Simulation summary

ScInN2 (space group P4/mmm) (at 3 GPa) was studied in DFT-PBEsol, where its atomic volume equals 11.7 A^3/atom.

Within MACE-MPA-0 (machine-learned potential), GaAlN2 (space group Ima2) is found to have an atomic volume of 11.2 A^3/atom.

barium metasilicate (space group Amm2) was studied in rigid-ion Morse (force field), where its atomic volume equals 13.4 A^3/atom.

B32 lithium aluminide (biaxially strained by +1% in the (111) plane) was studied in DFT-PBE, where its atomic volume equals 16.4 A^3/atom.